First-principles data

Within PET-OMat-S+D3(BJ) (machine-learned potential), Ag1 Cd1 S4 Sb1 (I4̄, #82) (with the lattice vectors of AgCdPS₄) is found to have an elastic tensor component C11 of 45.19 GPa, an elastic tensor component C12 of 25.35 GPa, an elastic tensor component C13 of 37.70 GPa, an elastic tensor component C33 of 39.81 GPa and an elastic tensor component C44 of 15.44 GPa. Ge1 P4 Sn1 Sr2 (I4̄, #82) was studied in MACE-MPA-0 (machine-learned potential) (remark: doubtful: the cell is unstable against strain in DFT), where its elastic tensor component C11 equals 110.1 GPa, its elastic tensor component C12 equals 55.70 GPa, its elastic tensor component C13 equals 36.04 GPa, its elastic tensor component C33 equals 49.65 GPa and its elastic tensor component C44 equals 11.67 GPa. F6 In1 Ru1 (R3̄m, #166) was studied in SevenNet-0 (machine-learned potential) (remark: not the ground state), where its elastic tensor component C11 equals 8.09 GPa, its elastic tensor component C12 equals 70.69 GPa, its elastic tensor component C13 equals 16.62 GPa, its elastic tensor component C33 equals 59.91 GPa and its elastic tensor component C44 equals 2.33 GPa. Within HSE06, Ca2 O4 Sn1 (I4/mmm, #139) (under 16 GPa pressure) (remark: doubtful: two programs disagree under PBEsol) is found to have an elastic tensor component C11 of 378.4 GPa, an isotropic Poisson ratio (VRH) of 0.305 and an aggregate compressional wave velocity VP of 8.051 km/s. C2 La1 (Fm3̄m, #225) was studied in MACE-MPA-0 (machine-learned potential), where its elastic tensor component C11 equals 34.30 GPa, its elastic tensor component C12 equals 63.34 GPa and its elastic tensor component C44 equals -176.8 GPa. B2 TiAl (Pm3̄m, #221) was studied in MACE-MPA-0 (machine-learned potential) (remark: doubtful: the cell is unstable against strain in DFT), where its elastic tensor component C11 equals 40.73 GPa, its elastic tensor component C12 equals 119.7 GPa and its elastic tensor component C44 equals 73.87 GPa. Al2 Pt1 Rh1 (Fm3̄m, #225) was studied in PBEsol (remark: doubtful: the cell is unstable against strain in DFT), where its elastic tensor component C11 equals 174.1 GPa, its elastic tensor component C12 equals 224.7 GPa and its elastic tensor component C44 equals 105.2 GPa. Within MACE-MPA-0 (machine-learned potential), Co2Mn (I4/mcm) is found to have an elastic tensor component C11 of 181.3 GPa, an elastic tensor component C12 of 205.1 GPa, an elastic tensor component C13 of 148.8 GPa, an elastic tensor component C33 of 380.4 GPa and an elastic tensor component C44 of 80.11 GPa. Within r2SCAN, H1 K1 O1 (R3m, #160) (remark: doubtful: the cell is unstable against strain in DFT) is found to have an elastic tensor component C11 of 38.83 GPa, an elastic tensor component C12 of 36.59 GPa, an elastic tensor component C13 of 17.85 GPa, an elastic tensor component C33 of 24.09 GPa and an elastic tensor component C44 of 19.32 GPa. Within PET-OMAD-S (machine-learned potential), Ag1 Cl3 Na2 (P3̄m1, #164) (with the lattice vectors of KNa₂Cl₃) is found to have an elastic tensor component C11 of 24.30 GPa, an elastic tensor component C12 of 13.88 GPa, an elastic tensor component C13 of 6.51 GPa, an elastic tensor component C33 of 28.88 GPa and an elastic tensor component C44 of 2.19 GPa. Al3 As4 In1 (I4/mmm, #139) was studied in GFN1-xTB (tight binding), where its elastic tensor component C11 equals 251.2 GPa, its elastic tensor component C12 equals 24.38 GPa, its elastic tensor component C13 equals 13.18 GPa, its elastic tensor component C33 equals 250.5 GPa and its elastic tensor component C44 equals -6.48 GPa. Na1 O2 Sc1 (R3̄m, #166) was studied in SevenNet-l3i5 (machine-learned potential) (remark: doubtful: the cell is unstable against strain in DFT), where its elastic tensor component C11 equals 192.3 GPa, its elastic tensor component C12 equals 59.49 GPa, its elastic tensor component C13 equals 22.20 GPa, its elastic tensor component C33 equals 252.9 GPa and its elastic tensor component C44 equals -25.21 GPa. Sn1 V1 (P2₁3, #198) was studied in PET-OMat-S (machine-learned potential), where its elastic tensor component C11 equals 162.5 GPa, its elastic tensor component C12 equals 67.60 GPa and its elastic tensor component C44 equals -0.75 GPa. Within PBEsol, Ge1 Hg1 S2 (P3m1, #156) (remark: doubtful: the cell is unstable against strain in DFT) is found to have an elastic tensor component C11 of 95.59 GPa, an elastic tensor component C12 of 43.91 GPa, an elastic tensor component C13 of 6.75 GPa, an elastic tensor component C33 of 24.50 GPa and an elastic tensor component C44 of -4.74 GPa. C2 Ga1 W3 (P6₃/mmc, #194) was studied in SevenNet-0 (machine-learned potential) (remark: doubtful: it relaxed to a cell whose proportions differ from the given one's by over 8%), where its elastic tensor component C11 equals 235.8 GPa, its elastic tensor component C12 equals 242.3 GPa, its elastic tensor component C13 equals 214.9 GPa, its elastic tensor component C33 equals 309.9 GPa and its elastic tensor component C44 equals 67.67 GPa. Ca1 Sb2 Sn1 (I4̄2d, #122) was studied in PBEsol (remark: doubtful: the cell is unstable against strain in DFT), where its elastic tensor component C11 equals 72.54 GPa, its elastic tensor component C12 equals 37.35 GPa, its elastic tensor component C13 equals 23.79 GPa, its elastic tensor component C33 equals 15.45 GPa and its elastic tensor component C44 equals 4.52 GPa. In2AlSe4 (I-4) was studied in PET-OMat-S (machine-learned potential), where its elastic tensor component C11 equals 37.00 GPa, its elastic tensor component C12 equals 20.45 GPa, its elastic tensor component C13 equals 20.22 GPa, its elastic tensor component C33 equals 26.83 GPa and its elastic tensor component C44 equals 16.24 GPa. Ge1 La1 Sb1 Zn2 (P4/nmm, #129) was studied in PET-OMat-S (machine-learned potential), where its elastic tensor component C11 equals 51.25 GPa, its elastic tensor component C12 equals 73.28 GPa, its elastic tensor component C13 equals 43.50 GPa, its elastic tensor component C33 equals 80.34 GPa and its elastic tensor component C44 equals 6.46 GPa. Within LDA, Bi1 Y1 (Pm3̄m, #221) (remark: doubtful: the cell is unstable against strain in DFT) is found to have an elastic tensor component C11 of 53.19 GPa, an elastic tensor component C12 of 73.29 GPa and an elastic tensor component C44 of -28.33 GPa. Within PET-MAD-S 1.6 (machine-learned potential), Zr4Nb5 (P-3m1) (remark: doubtful: it relaxed to a cell whose proportions differ from the given one's by over 8%) is found to have an elastic tensor component C11 of 100.1 GPa, an elastic tensor component C12 of 85.84 GPa, an elastic tensor component C13 of 82.50 GPa, an elastic tensor component C33 of 125.0 GPa and an elastic tensor component C44 of -20.07 GPa. Within PBEsol, Cd6InSb (I4/mmm) is found to have an elastic tensor component C11 of 79.11 GPa, an elastic tensor component C12 of 23.84 GPa, an elastic tensor component C13 of 42.06 GPa, an elastic tensor component C33 of 109.4 GPa and an elastic tensor component C44 of -9.14 GPa. Within SevenNet-0 (machine-learned potential), Li2CdSn (Fm-3m) is found to have an elastic tensor component C11 of 29.56 GPa, an elastic tensor component C12 of 34.64 GPa and an elastic tensor component C44 of 19.97 GPa. Co2 Cr2 Ga1 Ir2 Si1 (P4̄m2, #115) was studied in PBEsol, where its elastic tensor component C11 equals 396.3 GPa, its elastic tensor component C12 equals 124.2 GPa, its elastic tensor component C13 equals 226.7 GPa, its elastic tensor component C33 equals 277.1 GPa, its elastic tensor component C44 equals 142.2 GPa and its isotropic Poisson ratio (VRH) equals 0.361. Ge2 Pb3 Sn1 (I4̄m2, #119) was studied in SevenNet-0 (machine-learned potential), where its elastic tensor component C11 equals 37.50 GPa, its elastic tensor component C12 equals 28.24 GPa, its elastic tensor component C13 equals 32.89 GPa, its elastic tensor component C33 equals 46.59 GPa and its elastic tensor component C44 equals 0.12 GPa.